First-principles data

In experiments on ZrLi2O3 (C2/c), the formation enthalpy is -1760.2 kJ/mol (298.15 K). DFT-r2SCAN predicts that monoclinic ZrLi2O3 (remark: doubtful: it includes the strain energy of another functional's geometry) has a formation energy of -3.00 eV/atom.
r2SCAN+rVV10 gives a Ge-on-Sb substitution (Ge_Sb) in paraelectric SbSI (substitution level 1/8) (remark: doubtful: it includes the strain energy of another functional's geometry) a substitution energy of 0.91 eV.
PET-OMAD-S (machine-learned potential) gives a nanosheet of B2CS a highest zone-centre vibration of the computed cell of 958.4 cm⁻¹.
MACE-MPA-0 (machine-learned potential) predicts that GeC3 (space group P-4m2) has a highest zone-centre vibration of the computed cell of 886.3 cm⁻¹.
DFT-PBEsol gives Sn2Ni3Sb2 (space group C2/m) a shortest distance between two atoms of 2.523 Å.
DFT-PBEsol predicts that Mg4K4SbAs3 (space group I4mm) (remark: doubtful) has a static dielectric constant of 12.5.
HSE06@PBE predicts that ZnMgSSe (space group P3m1) has a computed band gap of 2.87 eV.
DFT-PBEsol predicts that a (111)-oriented film of Au3Li (thickness: approx. 9 Å) has a work function of 4.67 eV.
PBE+D3(BJ) predicts that Zn4Li4As3P (space group P-43m) has an electron effective mass of 0.09 m_e.
optB88-vdW predicts that a sheet of In2TeSe (space group Cm) (2 layers) (remark: doubtful) has an ionization potential of 5.31 eV.
PET-OMat-S (machine-learned potential) gives Ga3AlN4 (space group Cm) a volume of 11.5 Å³/atom.
PW91 predicts that the (100) surface of InGa2N3 (space group Cmc21) (15.0 Å film) has an electron affinity of 4.90 eV.
DFT-PBEsol predicts that PtNiAs4 (space group P21/c) has a transverse speed of sound in a polycrystal of 2.923 km/s and an elastic Debye temperature of 378.7 K.
CHGNet 0.3.0 (machine-learned potential) gives a nanosheet of SnGe2Sb6Se6Te6 (remark: doubtful: the cell and its end members may not have kept one structure) an energy of mixing from GeSb2Se2Te2 and SnSb2Se2Te2 as such sheets of -7.273 meV/atom.
DFT-PBEsol gives Al3ScN4 (space group P-43m) a highest zone-centre vibration of the computed cell of 707.9 cm⁻¹ and an energy of mixing from AlN and ScN in the F-43m structure of 79.40 meV/atom.
SevenNet-0 (machine-learned potential) predicts that CdZnSnGeO6 (space group R3) has a bulk modulus of 89 GPa.
DFT-PBE gives the (100) face of Rh2O3(II)-type In2O3 (8.0 Å thick) (remark: doubtful: it includes the strain energy of another functional's geometry) a surface energy of 1.02 J/m2.
DFT-PBE gives the (110) surface of ZrPtSi (space group F-43m) (4.3 Å film) a work function of 3.77 eV.
DFT (LDA) gives Zn2SiGeP4 (space group I-4) a hole mass (harmonic mean over directions) of 0.253 m_e, a shear modulus (Hill average) of 56.30 GPa, a Young's modulus (Hill average) of 140.8 GPa, a highest zone-centre vibration of the computed cell of 475.0 cm⁻¹ and an energy of mixing from ZnGeP2 and ZnSiP2 in the I-42d structure of 0.251 meV/atom.
DFT-PBE predicts that AlGa5P5N (space group Cm) has a computed band gap of 0.22 eV.
MACE-MPA-0 (machine-learned potential) predicts that the (11-20) face of TaSiC2 (space group R3m) (6.4 Å thick) has a surface energy of 1.69 J/m2.
DFT-PBE predicts that the (10-10) surface of HfSiO4 (space group P63mc) (5.1 Å film) has a mean distance to the nearest neighbour of 1.710 Å, a distance between the film's outermost nuclei of 2.502 Å and a shortest distance between two atoms of 1.641 Å.
MACE-MPA-0 (machine-learned potential) gives K2TaAsO6 (space group Fm-3m) a formation energy of -2.10 eV/atom.
MACE-MPA-0+D3(BJ) (machine-learned potential) predicts that a neutral Ga-on-P antisite in zinc-blende GaP (space group F-43m) (32-atom cell, P-rich) has a formation energy of 2.42 eV.